DFT results

Q: What does r²SCAN with HSE06 band edges give for an interstitial gold atom (Au_{i}) in sellaite (magnesium fluoride) (remark: a lower state may be missing; such peaks were too low in GaN)?
A: The free-to-bound emission peak (radiative hole capture, initial q = -1) is 3.83 eV.

Q: What does r²SCAN with HSE06 band edges + a polaron self-interaction correction give for magnesium-site potassium (KMg) in MgZnO2 (Pmc2_1, orthorhombic) (ordered alloy) (remark: such peaks were too low in GaN; this method missed its lab check on levels)?
A: The emission peak energy for radiative electron capture in charge state 0 is 1.68 eV.

Q: What does r²SCAN with HSE06 band edges give for gallium-site iron (FeGa) in GaAl3P4 (P-43m, cubic) (ordered alloy) (remark: such peaks were too low in GaN; this method missed its lab check on levels)?
A: The free-to-bound emission peak (radiative hole capture, initial q = -1) is 1.28 eV.

Task: estimate the r²SCAN+rVV10 with HSE06 band edges + a polaron self-interaction correction result for Zr on Al's site in Al4Sb3As (P-43m) (an ordered alloy) (remark: such peaks were too low in GaN; this method missed its lab check on levels).
Answer: free-to-bound emission peak (radiative hole capture, initial q = 0) 0.90 eV